Calculated properties

NiPtRh<sub>3</sub> [C2/m] by r2SCAN => density of electronic states at ε<sub>F</sub> 1.32 per eV per atom
CoCrV [P4/nmm] by r2SCAN => density of electronic states at ε<sub>F</sub> 0.74 per eV per atom
NiVZn [Pmmn] by r2SCAN => density of electronic states at ε<sub>F</sub> 0.63 per eV per atom
ZrPt6Cd [P4/mmm] by r2SCAN => density of electronic states at ε<sub>F</sub> 0.73 per eV per atom
Ni<sub>2</sub>RhSc<sub>4</sub> [R-3m] by r2SCAN => density of electronic states at ε<sub>F</sub> 0.49 per eV per atom
Eu<sub>3</sub>AsSe<sub>2</sub> [Immm] by r²SCAN+rVV10 => density of electronic states at ε<sub>F</sub> 1.25 per eV per atom
LaNi<sub>8</sub>P<sub>5</sub> [Pmmn] by r2SCAN => density of electronic states at ε<sub>F</sub> 0.55 per eV per atom
AuIn<sub>2</sub>Zr [P4/mmm] by r2SCAN => density of electronic states at ε<sub>F</sub> 0.39 per eV per atom
Sc2HfP3 [C2/m] by r2SCAN => density of electronic states at ε<sub>F</sub> 0.25 per eV per atom
Ni<sub>4</sub>Ti<sub>5</sub>Zn [P4/mmm] by r2SCAN => density of electronic states at ε<sub>F</sub> 0.82 per eV per atom
Ag<sub>14</sub>CuIn [Amm2] by r2SCAN => density of electronic states at ε<sub>F</sub> 0.26 per eV per atom
CoMgNiSn [F-43m] by r2SCAN => density of electronic states at ε<sub>F</sub> 0.27 per eV per atom